MgHfS2 in P63/mmc was studied in r²SCAN, where its net magnetic moment μ equals 0.0 μB/atom. Within r²SCAN, W2Os in P42/mnm is found to have a net magnetic moment μ of 0.0 μB/atom. Within r²SCAN+rVV10, La3InTe2 in Cmcm is found to have a net magnetic moment μ of 0.0 μB/atom. Within r²SCAN, KZr3O2N2 in R3m is found to have a net magnetic moment μ of 0.0 μB/atom. Within PBEsol, HfTaMoTl in I4/mmm is found to have a net magnetic moment μ of 0.0 μB/atom. Within r²SCAN+D4, Bi4PtTe3 in R-3m is found to have a net magnetic moment μ of 0.0 μB/atom. Within r²SCAN, NaAl26B54 in P6/mmm is found to have a net magnetic moment μ of 0.0 μB/atom. Within r²SCAN, Mo4SiB2 in Cmmm is found to have a net magnetic moment μ of 0.0 μB/atom. Ti6Ta3Pb4C6Sb2 in C2/m was studied in r²SCAN, where its net magnetic moment μ equals 0.0 μB/atom. In3GaN4 in I-42m was studied in HSE06+D3, where its net magnetic moment μ equals 0.0 μB/atom. Within r²SCAN, YZr2N in P-3m1 is found to have a net magnetic moment μ of 0.0 μB/atom. LiMgHf2B6 in R3m was studied in r²SCAN, where its net magnetic moment μ equals 0.0 μB/atom. Within r²SCAN, Ba3YIn2O4 in P4/nmm is found to have a net magnetic moment μ of 0.0 μB/atom. Within r²SCANh, Ba24N8BrF23 in P1 is found to have a net magnetic moment μ of 0.0 μB/atom. Within PBEsol, ZrGeSb in P4/nmm is found to have a net magnetic moment μ of 0.0 μB/atom. Within r²SCAN, TlBa2SbO6 in Fm-3m is found to have a net magnetic moment μ of 0.0 μB/atom. Mg6Rh5Au in Cmmm was studied in r²SCAN, where its net magnetic moment μ equals 0.0 μB/atom. Ga4SbP3 in Pmn21 was studied in r²SCAN+rVV10, where its net magnetic moment μ equals 0.0 μB/atom. Within HSEsol, Cs4Li4Cu2Ga2Se5S3 in C2 is found to have a net magnetic moment μ of 0.0 μB/atom. FeNiP6 in Pna21 was studied in r²SCAN, where its net magnetic moment μ equals 0.0 μB/atom. Within optB86b-vdW, CaSnSe2 in Cmcm is found to have a net magnetic moment μ of 0.0 μB/atom. Within r²SCAN, NaBa2La(CN2)4 in P422 is found to have a net magnetic moment μ of 0.0 μB/atom. Within r²SCAN, Ru5Al6 in Immm is found to have a net magnetic moment μ of 0.0 μB/atom. RaSnO3 in P63/mmc was studied in r²SCAN, where its net magnetic moment μ equals 0.0 μB/atom. Within r²SCAN+rVV10, Cs2TeS2 in Cmc2_1 is found to have a net magnetic moment μ of 0.0 μB/atom. CaSnTe2 in P4/nmm was studied in HSE06+D3, where its net magnetic moment μ equals 0.0 μB/atom. Within r²SCAN+rVV10, LiTlZn2S4 in I-42m is found to have a net magnetic moment μ of 0.0 μB/atom. Within r²SCAN, Cu3Ti4TaO12 in P6_3/mcm is found to have a net magnetic moment μ of 0.0 μB/atom. Within r²SCAN, ScPd2Zn in I4/mmm is found to have a net magnetic moment μ of 0.0 μB/atom. SmAgTe2 in P-42_1m was studied in r²SCAN+rVV10 (remark: 4f moments left out), where its net magnetic moment μ equals 0.0 μB/atom. In2SeS2 in R3m was studied in r²SCAN, where its net magnetic moment μ equals 0.0 μB/atom. Within r²SCAN+rVV10, NiIrSb2 in Pnnm is found to have a net magnetic moment μ of 0.0 μB/atom.